First-principles data

[r²SCAN+U] CoTi(PO₄)₂ (P1̄, No. 2): volume = 11.6 Å³ per atom
[r2SCAN meta-GGA] GaTc₃O₁₂ (R3c, No. 161): volume = 17.6 Å³ per atom
[r²SCAN+U] CaCuO₂ (P2₁/m, No. 11): volume = 12.3 Å³ per atom
[r2SCAN meta-GGA] CuIr5S8 (F-43m): volume = 17.1 Å³ per atom
[r2SCAN meta-GGA] Ni₂Pd₁₃ (P1̄, No. 2): volume = 14.5 Å³ per atom
[r2SCAN meta-GGA] Ba₂MgZn₃Al₄ (P4̄m2, No. 115): volume = 23.5 Å³ per atom
[r2SCAN meta-GGA] Sr₂Au₄ZnGe₃ (P4̄m2, No. 115): volume = 21.3 Å³ per atom
[r²SCAN+rVV10] Ac₅U₂S₁₂ (C2/m, No. 12): volume = 29.6 Å³ per atom
[r2SCAN meta-GGA] SrPuO5 (C2/c): volume = 17.2 Å³ per atom
[r2SCAN meta-GGA] Hf₄SnPN₂ (P6̄m2, No. 187): volume = 15.6 Å³ per atom
[r2SCAN meta-GGA] Ba₇Sr₂ (P3̄1m, No. 162): volume = 66.1 Å³ per atom
[r2SCAN meta-GGA] Na₃Cd₃RuO₈ (R3̄m, No. 166): volume = 13.4 Å³ per atom